First-principles data

At the DFT (r2SCAN) level, rhombohedral CdHg4S4Se (space group R3m, No. 160) shows a ΔH_f of -0.3 eV per atom.
According to MACE-MPA-0 (machine-learned potential), CuSO4 (space group I-4) (remark: doubtful: it relaxed to a cell whose proportions differ from the given one's by over 8%) has a ΔH_f of -1.2 eV per atom. In experiments on CuSO4 (chalcocyanite, Pnma), the formation enthalpy is -184.36 kcal/mol, or -1.3324 eV/atom.
According to r2SCAN+rVV10, MgCd2F6 (space group P-31m) has a ΔH_f of -2.9 eV per atom.
According to hybrid DFT (HSE06), Rh4NiAu (space group P4/mmm) has a ΔH_f of 0.1 eV per atom.
According to optB88-vdW, triclinic Al2Sn3SiO11 (space group P1, No. 1) (remark: doubtful: it includes the strain energy of another functional's geometry) has a ΔH_f of -2.2 eV per atom.
At the WC level, tetragonal Mo7Rh (space group P4/mmm, No. 123) (remark: doubtful: it includes the strain energy of another functional's geometry) shows a ΔH_f of 0.1 eV per atom.
According to rVV10, monoclinic indium trichloride (InCl3) (space group C2/m, No. 12) has a ΔH_f of -1.3 eV per atom. As measured, it has a formation enthalpy of -128.4 kcal/mol (298 K).
According to mBEEF, HfCuSn (space group P63mc) has a ΔH_f of -0.4 eV per atom.
At the DFT (PBEsol) level, orthorhombic SrMg2O3 (space group Immm, No. 71) shows a ΔH_f of -2.7 eV per atom.
According to hybrid DFT (HSE06), orthorhombic GaAlBN3 (space group Imm2, No. 44) has a ΔH_f of -0.8 eV per atom.
At the WC level, orthorhombic Sc2Cu2Zn (space group Immm, No. 71) (remark: doubtful: it includes the strain energy of another functional's geometry) shows a ΔH_f of -0.3 eV per atom.
According to hybrid DFT (HSE06), MnCo3Se4 (space group P-43m) (remark: doubtful) has a ΔH_f of -0.7 eV per atom.